Simulation summary

When Cs₇Ag₃Sn₄ [P-43m, cubic] is calculated with PBE, the density is 3.51 g/cm³, the energy above competing phases is 135 meV/atom and the cohesive energy is 1.86 eV/atom.

Experiment gives IrPSe (pyrite type, P213) a density of 10.3 g/cm³ (298 K, ordered, X-ray density). We ran r2SCAN on IrPSe [P2₁/c, monoclinic] (spin-restricted) and found that its density is 10.11 g/cm³, its cohesive energy is 4.93 eV/atom and its states at Fermi level is 0.02 per eV per atom.

When KNaAlF5 [P4/mmm] is calculated with r²SCAN+rVV10, the density is 2.67 g/cm³, the energy above competing phases is 97 meV/atom and the cohesive energy is 4.75 eV/atom.

When Sb₂OSe₂ [C2/m, monoclinic] is calculated with vdW-DF-cx, the density is 5.98 g/cm³ and the energy above competing phases is 10 meV/atom.

When ScAlO3 (perovskite, Pnma) is measured, the density is 4.28 g/cm³. We ran r2SCAN on ScAlO₃ [R3c, rhombohedral] and found that its density is 4.08 g/cm³, its energy above competing phases is 54 meV/atom and its cohesive energy is 6.76 eV/atom.

When CaLuScO4 [Cmc21] is calculated with PBEsol, the density is 6.21 g/cm³.

When MnFeRh2 [Fm-3m] is calculated with r2SCAN, the density is 9.55 g/cm³, the cohesive energy is 5.06 eV/atom and the states at Fermi level is 0.288 per eV per atom.

When KU2O6 [I4/mmm] is calculated with r²SCAN+U, the density is 6.70 g/cm³ and the energy above competing phases is 34 meV/atom.

When GaSiSe [R-3m, rhombohedral] is calculated with r²SCAN+rVV10, the density is 4.25 g/cm³, the energy above competing phases is 4 meV/atom and the cohesive energy is 3.96 eV/atom.

Experimentally, NaSbSe2 (β, NaCl type, high-temperature modification, Fm-3m) has a density of 4.73 g/cm³ (X-ray density). We ran r²SCAN+rVV10 on NaSbSe₂ [C2/c, monoclinic] and found that its density is 4.76 g/cm³, its energy above competing phases is -55 meV/atom and its cohesive energy is 3.08 eV/atom.

We ran r2SCAN on ScUS₃ [Cmcm, orthorhombic] and found that its density is 5.94 g/cm³ and its cohesive energy is 5.77 eV/atom.

When HoYO₃ [R32, rhombohedral] is calculated with optB86b-vdW, the density is 6.97 g/cm³ and the energy above competing phases is 44 meV/atom.